At the r2SCAN level, BeO₄Zn₃ (#31) shows a hole mass along the a-axis of 1.1 mₑ, a hole effective mass along the b axis of 2.4 mₑ and a hole effective mass along the c axis of 3.2 mₑ. According to r2SCAN, CoSi₂Sr (#166) has a magnetic moment at the Sr site of 0.03 μB and a magnetic moment at the Co site of 0.77 μB.